Calculated properties

Compound; Symmetry; Case; Method; ΔE vs. the undeformed cell [meV per atom]; Average in-plane stress (σxx + σyy)/2 (tensile > 0) [GPa]
Po3AsP; P2/c; +0.75% biaxial strain in the (100) plane; rev-vdW-DF2; 0.743; 0.522